First-principles data

According to GGA-PBEsol, cubic aluminium phosphide has a lattice parameter a of 5.476 Å. As measured, AlP (F-43m) has a = 5.42 Å (zinc blende).